Crystal  Symmetry  System  Functional  Na–N nearest-neighbour bond length for charge +1 [Å]
wurtzite GaN  P63mc  interstitial Na  hybrid DFT (HSE06)  2.12